r2SCAN+rVV10 predicts that Zr substituting for Co in hcp Co (P63/mmc) (1 in 36) (remark: doubtful: it includes the strain energy of another functional's geometry) has a substitution energy of 0.7 eV.

HISS+SOC predicts that a neutral V vacancy (site 1 of 5) in V11Ir (C2/m) (24-atom cell) has a density of states within about 0.4 eV of the Fermi level of 0.867 states/eV per atom.

r2SCAN gives HfZrNb2N4 (C2/m) a density of states within about 0.4 eV of the Fermi level of 0.258 states/eV per atom.

HSE06 gives P-site Se (Se_P) in BaGaP2O8 (C2/m) (1 in 8) (remark: doubtful: the average over energy may be far from the value at the Fermi level itself, and can even change the other way) a density of states within about 0.4 eV of the Fermi level of 0.403 states/eV per atom.